Simulation summary

[r²SCAN] non-crystalline In-Ga oxide of metal composition In:Ga = 1:5, Ga atom (bonded to 5 O at 1.88 to 2.11 Å), no defects, quench #4 (remark: such values missed their lab check; a learned potential made the glass): quadrupole coupling C_Q of ⁷¹Ga = -11.5 MHz, field-gradient asymmetry η = 0.56